Computed values

When CuLiSe in P-6m2 is calculated with SevenNet-l3i5 (machine-learned potential) (remark: without LO-TO splitting), the highest phonon wavenumber at q = 0 (without LO–TO splitting) is 239 cm^-1.
We ran r2SCAN on NiInSn in Ima2 (remark: doubtful) and found that its density of states N(E) averaged over approximately E_F ± 0.2 eV is 0.477 states/eV per atom.